We ran HSE06 on Ag substituting for Cu in CaNi3CuB in P6/mmm (1 in 6) and found that its DOS within ~0.4 eV of E_F is 0.238 states/eV per atom.
When a substitutional La impurity at the Sr site in BiCuSr in P4/nmm (1/8 substitution) is calculated with PBEsol, the DOS within ~0.4 eV of E_F is 0.235 states/eV per atom.
When a neutral Ga antisite on the Ag site in GaAgAu5 in P4/mmm (28-atom supercell) is calculated with r²SCAN, the DOS within ~0.4 eV of E_F is 0.287 states/eV per atom.
We ran PBEsol on a neutral Zn antisite on the Pt site in ZnPt2Rh in Cmmm (32-atom supercell) and found that its DOS within ~0.4 eV of E_F is 0.732 states/eV per atom.
We ran PBEsol+D3(BJ) on InAg2Au3 in P-6m2 and found that its DOS within ~0.4 eV of E_F is 0.310 states/eV per atom.
When the neutral N self-interstitial in Zr7C3N4 in C2/m (42-atom supercell) is calculated with OFR2, the DOS within ~0.4 eV of E_F is 0.262 states/eV per atom.
When NaCoCaBaN in Imma is calculated with PBEsol, the DOS within ~0.4 eV of E_F is 0.565 states/eV per atom, the polycrystalline shear modulus in the Voigt-Reuss-Hill approximation is 27.22 GPa, the modulus of elasticity (Hill average) is 69.20 GPa, the highest Gamma-point phonon wavenumber of the calculated cell is 744.6 cm-1, the ν (Hill average) is 0.271 and the longitudinal wave speed c_L in a polycrystal is 4.531 km s⁻¹.
We ran SOGGA11 on a neutral Lu vacancy in LuPtSn in P31m (27-atom cell) and found that its DOS within ~0.4 eV of E_F is 0.449 states/eV per atom.
We ran r²SCAN on a neutral Y antisite on the Ag site (6-fold site) in Ag5Y in F-43m (24-atom supercell) and found that its DOS within ~0.4 eV of E_F is 0.421 states/eV per atom.
We ran optPBE-vdW on the neutral Bi vacancy (site 1 of 2) in Y4GeBi2Te in P2/m (32-atom supercell) and found that its DOS within ~0.4 eV of E_F is 0.297 states/eV per atom.
We ran AM05 on the neutral As vacancy in Al3GaN3As in P3m1 (32-atom supercell) and found that its DOS within ~0.4 eV of E_F is 0.137 states/eV per atom.
We ran r2SCAN+SOC on Bi substituting for Ir in CaIrO3 in Cmcm (1 in 6) and found that its DOS within ~0.4 eV of E_F is 0.381 states/eV per atom.
We ran r²SCAN on a neutral He interstitial defect in ordered V2Ge0.5Si0.5N in P-6m2 (32-atom supercell) and found that its DOS within ~0.4 eV of E_F is 0.685 states/eV per atom.
When a substitutional Si impurity at the Al site in AlAg7 in Fm-3m (1/4 substitution) is calculated with HISS, the DOS within ~0.4 eV of E_F is 0.190 states/eV per atom.
When As substituting for P (site 3 of 3) in La2Ni4GeP3 in Cmm2 (1 in 9) is calculated with r²SCAN, the DOS within ~0.4 eV of E_F is 0.494 states/eV per atom.
We ran rev-vdW-DF2 on Co7Ge3Si in P3m1 and found that its DOS within ~0.4 eV of E_F is 1.165 states/eV per atom, its spin polarization near E_F is -19.12 % and its largest local magnetic moment (spin contribution) is 0.825 Bohr magnetons.
When a substitutional C impurity at the B site in GaTa5B2 in Fmmm (1/8 substitution) is calculated with rev-vdW-DF2, the DOS within ~0.4 eV of E_F is 0.443 states/eV per atom.
We ran HSE06 on the neutral C vacancy (site 1 of 2) in Zr6C3N2 in C2/m (33-atom supercell) and found that its DOS within ~0.4 eV of E_F is 0.304 states/eV per atom.
We ran r2SCAN+rVV10+SOC on the neutral Sr vacancy in CoY2LaSr in P4/mmm (30-atom supercell) and found that its DOS within ~0.4 eV of E_F is 1.088 states/eV per atom.
We ran HSEsol on a substitutional W impurity at the Ta site (8-fold site) in Al3Ta4 in P6/mmm (1/16 substitution) and found that its DOS within ~0.4 eV of E_F is 0.593 states/eV per atom.
When a substitutional Sr impurity at the Ca site in Mg3CaBa2 in P4/mmm (1/4 substitution) is calculated with HSE06, the DOS within ~0.4 eV of E_F is 0.807 states/eV per atom.
We ran HSE03 on a substitutional Lu impurity at the Y site in InZn2Y2 in P4/mbm (1/12 substitution) and found that its DOS within ~0.4 eV of E_F is 0.595 states/eV per atom.
When Sc substituting for Ti (site 1 of 3) in Ti5RhPd4 in P4/mmm (1 in 20) is calculated with r²SCAN, the DOS within ~0.4 eV of E_F is 1.152 states/eV per atom.
When a neutral Si vacancy (site 4 of 5) in SnSi5C2Ge4 in P1 (24-atom cell) is calculated with r2SCAN+SOC, the DOS within ~0.4 eV of E_F is 0.129 states/eV per atom.
We ran PBEsol on the neutral Y vacancy in CuYSi in P4/nmm (24-atom supercell) and found that its DOS within ~0.4 eV of E_F is 0.453 states/eV per atom.
We ran r2SCAN+rVV10 on a substitutional O impurity at the N site (next to 3 Mo and 3 W) in CrMo2WN4 in P-6m2 (1/16 substitution) and found that its DOS within ~0.4 eV of E_F is 0.549 states/eV per atom.
When InZn2LaMg in F222 is calculated with PBEsol, the DOS within ~0.4 eV of E_F is 0.563 states/eV per atom.
We ran LDA on a neutral Ti-on-Al antisite in TiAl3 in P63/mmc (48-atom cell) and found that its DOS within ~0.4 eV of E_F is 0.588 states/eV per atom.
We ran r²SCAN on a substitutional Cd impurity at the Ca site in InPdPtCa in F-43m (1/8 substitution) and found that its DOS within ~0.4 eV of E_F is 0.418 states/eV per atom.
When a neutral Pt antisite on the P site in PtSc6P2Se3 in P-1 (36-atom supercell) is calculated with optPBE-vdW, the DOS within ~0.4 eV of E_F is 0.534 states/eV per atom.
We ran PBEsol on a neutral La-on-Ta antisite in LaTa2Ir2 in I4/mmm (25-atom cell) and found that its DOS within ~0.4 eV of E_F is 0.595 states/eV per atom.
We ran SOGGA11 on a substitutional Ag impurity at the Ru site in Al5Rh4Ru in P4/mmm (1/4 substitution) and found that its DOS within ~0.4 eV of E_F is 0.265 states/eV per atom.